Simulation summary

Q: What does AMSET (r2SCAN's bands fitted to HSE06's, with spin-orbit coupling) give for GaPN2 [Pc] (temperature: 300, bands: hse06, carriers: holes, doping: 19)?
A: The μh (AMSET, 300 K) is 171 cm²/Vs, the hole drift mobility along the second-best axis at T = 300 K from AMSET is 81 cm²/Vs, the fraction of hole scattering due to polar phonons in the pure crystal at 300 K is 76 %, the intrinsic hole–polar-phonon scattering rate at 300 K is 18.3 per ps, the hole drift mobility μ computed using AMSET at a carrier density of 10¹⁹ cm⁻³ and 300 K is 86 cm²/Vs and the p-type conductivity at p = 10¹⁹ cm⁻³ and 300 K (AMSET) is 138 S/cm.